Calculations on P_Si–O_N in beta-Si3N4 (charge +1, spin 1/2, on the N site with 3 Si at a mean 1.73 Å, about Cs symmetry, nucleus: N with 3 Si at 1.74 to 1.75 Å, 2.61 Å from the atom with the most spin) with HSE06 (remark: this charge is never the stable one) yield a ¹⁴N HFC principal value Aii (lowest in magnitude) of 1.90 MHz, a ¹⁴N principal hyperfine coupling constant (middle by magnitude) of 1.92 MHz, an A(¹⁴N) principal value (largest in magnitude) of 11.1 MHz and a core-polarization contribution to the ¹⁴N isotropic hyperfine coupling constant of -2.84 MHz.
Calculations on a vacancy of Ga next to interstitial F in wurtzite GaN [P63mc] (charge -1, spin 1/2, about C1 symmetry, nucleus: N with 3 Ga at 1.91 to 1.93 Å, with the most spin) with HSE06 yield a ¹⁴N HFC principal value Aii (lowest in magnitude) of -2.37 MHz, a ¹⁴N principal hyperfine coupling constant (middle by magnitude) of -2.45 MHz, an A(¹⁴N) principal value (largest in magnitude) of 116 MHz and a core-polarization contribution to the ¹⁴N isotropic hyperfine coupling constant of -40.2 MHz.
Calculations on Ge_N in wurtzite AlN (charge +1, spin 1, about Cs symmetry, nucleus: N with 4 Al at 1.86 to 1.90 Å, 3.05 Å from the atom with the most spin, mean of 2 alike) with HSE06 yield a ¹⁴N HFC principal value Aii (lowest in magnitude) of 6.07 MHz, a ¹⁴N principal hyperfine coupling constant (middle by magnitude) of 6.12 MHz, an A(¹⁴N) principal value (largest in magnitude) of 12.8 MHz and a core-polarization contribution to the ¹⁴N isotropic hyperfine coupling constant of -2.04 MHz.